First-principles data

ordered Ta0.75Nb0.25Ru3 (Im-3m, No. 229) / revTPSS / density of states within about 0.4 eV of the Fermi level: 1.110 states/eV per atom
Ba2TiMnSe6 (P-3m1, No. 164) / HSE06 / density of states within about 0.4 eV of the Fermi level: 0.200 states/eV per atom / spin polarisation near the Fermi level: 52.11 % / largest spin moment on one atom: 3.530 μB
rock-salt ZrC, cadmium replacing zirconium (Cd_Zr), Cd doping level: 12.5% / MGGAC / density of states within about 0.4 eV of the Fermi level: 0.279 states/eV per atom
Pt2CuAl (Pmmm, No. 47), silver replacing copper (Ag_Cu), 1 of 8 replaced / optB88-vdW / density of states within about 0.4 eV of the Fermi level: 0.244 states/eV per atom
Pt2Sn3 (P63/mmc), Pb substituting for Pt, 6.25% Pb / HISS / density of states within about 0.4 eV of the Fermi level: 0.245 states/eV per atom
CoPdZn6 (P4/mmm), Fe substituting for Pd, 1 in 4 / r2SCAN+rVV10 / density of states within about 0.4 eV of the Fermi level: 0.384 states/eV per atom / spin polarisation near the Fermi level: -29.32 % / net spin moment of the cell: 7.851 μB / largest spin moment on one atom: 2.644 μB
IrSn2 (Fm-3m, No. 225), germanium replacing tin (Ge_Sn), Ge doping level: 6.25% / PBEsol / density of states within about 0.4 eV of the Fermi level: 0.451 states/eV per atom
Mn6Fe2Co3Ge (Amm2, No. 38) / r²SCAN / density of states within about 0.4 eV of the Fermi level: 0.561 states/eV per atom / spin polarisation near the Fermi level: 64.93 % / largest spin moment on one atom: 3.075 μB